Computed values

## Ir(111), with a quarter layer of O in fcc hollows (2×2), surface Ir atom (bonded to 9 Ir, and to O and C of the adsorbate; 1.3 Å below the adsorbate-free surface's top heavy atom) beside reacted CoCp(CO)2 (split into C6H5CoO (on Ir) and CO (on Ir)), coverage 0.98 per nm²
PBEsol ΔSCF on r²SCAN+rVV10 geometries results
remark: its lab check passed, but had no case like this; other products may be lower
Ir 4f7/2 core-electron binding energy (CEBE) from E$_F$ on a scale anchored to one measured line: 60.48 eV
XPS chemical shift of Ir 4f7/2 from the substrate component: -0.32 eV